Computed values

crystal & space group & method & volume [Å³/atom] \\
\hline
triclinic Rh7Mn2Li11O20 & #2 & r²SCAN+U & 9.1 \\